## CrMo₂ (P3̄m1), (0001) surface plane, 5.3-Å-thick slab
r2SCAN results
mean distance to the nearest neighbour: 2.416 Å
distance between the film's outermost nuclei: 3.839 Å
shortest distance between two atoms: 2.215 Å

## rock-salt gallium telluride, (110) surface plane, 4.1-Å-thick slab
PBEsol results
calculated band gap: 0.0 eV
lab value: bulk GaTe (layered, C2/m): band gap 1.8 eV (0 K)

## HgZn5Se3Te3 (Cm), Bi substituting for Te (site 2 of 3), 1 in 9
PBEsol results
remark: doubtful
substitution energy: 1.9 eV

## Au₁₁PtSr (P1̄), neutral V(Au) center (site 2 of 7), 26 atoms per supercell, pure elements as reference
r2SCAN results
formation energy: 0.8 eV